Zn₃Al₂Si₇Se₄ (#115)
functional: r²SCAN
density: 3.61 g/cm³
energy above competing phases: 46 meV/atom
cohesive energy: 3.79 eV/atom

AlMoO₃ (#11)
functional: r2SCAN+U
density: 4.76 g/cm³
energy above competing phases: 89 meV/atom

alpha-NaAlO₂
functional: r²SCAN
shear modulus: 107 GPa
Young's modulus: 260 GPa

Zr₃TiTa₁₆N₂₄ (#149)
functional: Meep, on r2SCAN
wire-grid extinction ratio at 248 nm: 62.5 dB
wire-grid transmittance at 248 nm: 41 %

CuAuGaAlTe₄ (#82), temperature: 600, bands: hse06, carriers: holes, doping: 19
functional: AMSET without the carriers' screening of phonons (r2SCAN's bands fitted to HSE06's, with spin-orbit coupling)
mobility of holes at 600 K by AMSET: 74 cm²/(V s)
mobility of holes at 600 K by AMSET along the second-best axis: 71 cm²/(V s)
share of polar phonons in the pure crystal's scattering of holes at 600 K: 92 %
rate at which polar phonons scatter holes in the pure crystal at 600 K: 45.1 per ps
mobility with 10¹⁹ holes per cm³ at 600 K by AMSET: 57 cm²/(V s)
conductivity with 10¹⁹ holes per cm³ at 600 K by AMSET: 91 S/cm

Na3MgP (P4/nmm)
functional: GGA-PBEsol
phonon-limited resistivity at 300 K along the best direction: 10.11 μΩ cm
ratio of the highest to the lowest resistivity by direction: 14.01
phonon-limited resistivity at 77 K by Ziman's formula: 2.85 μΩ cm
rise of the phonon-limited resistivity with temperature at 300 K: 0.349 % per K
Drude lifetime of the electrons at 300 K: 34.5 fs
plasma energy in PBEsol: 3.11 eV

ThTeSe₂ (#11)
functional: vdW-DF-cx
volume: 29.9 Å³/atom

Th₂Pa₂O₉ (#164)
functional: HSE
calculated band gap: 4.66 eV

Na2TaNbO4 (Pm)
functional: r²SCAN
formation energy: -2.31 eV/atom

MgZn₄S₅ (#44)
functional: r2SCAN+rVV10
magnetic moment: 0.00 μB/atom

GaSbO₄ (#65)
functional: HSE
calculated least direct gap: 3.05 eV

Cd₃TeO₆ (#148)
functional: HSE
magnetic moment: 0.00 μB/atom